r2SCAN gives Al2PN (space group Amm2, no. 38) a median of the optical transition energies of 5.046 eV.
r2SCAN gives Sn3Cu7Ni2 (space group P3m1, no. 156) a N(E) within ~0.4 eV of EF of 0.304 states/eV per atom.
EV93 predicts that C14H20CuF12N2O2 (space group P2/c, no. 13) has a net spin moment of 0.02 μB/atom.
PET-OMat-S (machine-learned potential) predicts that Ba2GeTe3 (space group P-3m1) has an isotropic shear modulus μ (Hill approximation) of 18.13 GPa, a Young's modulus (Voigt–Reuss–Hill average) of 45.87 GPa, an elastic stiffness c11 of 53.87 GPa, an elastic stiffness c12 of 15.65 GPa, an elastic stiffness c13 of 25.78 GPa and an elastic stiffness c33 of 51.85 GPa.